DFT results

We ran r2SCAN on Ba_C in diamond (C) and found that its nearest-neighbour Ba–C distance, charge state -1 is 1.99 Å, its off-centre displacement of the Ba atom at charge -1 is 0.20 Å, its nearest-neighbour Ba–C distance, charge state -2 is 2.07 Å and its off-centre displacement of the Ba atom at charge -2 is 0.04 Å.